Computed values

BaSrPtBr in P2$_{1}$/m was studied in DFT (PBEsol), where its Debye temperature from elastic wave velocities equals 156.0 K.

Within DFT (PBEsol), CsMg2Cd2P3 in P4mm is found to have a Debye temperature from elastic wave velocities of 247.7 K.

CsNa$_{2}$BN$_{2}$ in I4/mmm was studied in DFT (PBEsol), where its Debye temperature from elastic wave velocities equals 316.4 K.

Within DFT-LDA, Ga$_{4}$PAsSb$_{2}$ in Amm2 is found to have a Debye temperature from elastic wave velocities of 305.6 K.

Mg$_{3}$ZnCd$_{2}$Cl$_{6}$ in C2/m was studied in PET-OMat-S (machine-learned potential), where its Debye temperature from elastic wave velocities equals 133.1 K.

Within DFT (PBEsol), Li$_{5}$PS in P4/mmm is found to have a Debye temperature from elastic wave velocities of 656.0 K.

Within HSE06 hybrid DFT, Ta$_{2}$Al$_{3}$Si in Fmmm is found to have a Debye temperature from elastic wave velocities of 318.3 K.

Within HSE06 hybrid DFT, W$_{2}$SnP in P4mm is found to have a Debye temperature from elastic wave velocities of 395.7 K.

Within DFT (PBEsol), Na$_{3}$ClBr$_{2}$ in P$\bar{3}$m1 is found to have a Debye temperature from elastic wave velocities of 239.8 K.

ZrAgSn in F$\bar{4}$3m was studied in DFT (PBEsol), where its Debye temperature from elastic wave velocities equals 243.3 K.

La$_{2}$Ag$_{2}$Al in Immm was studied in DFT (PBEsol), where its Debye temperature from elastic wave velocities equals 175.0 K.

Within DFT (PBEsol), Ca2Bi2O7 in C2/m is found to have a Debye temperature from elastic wave velocities of 259.5 K.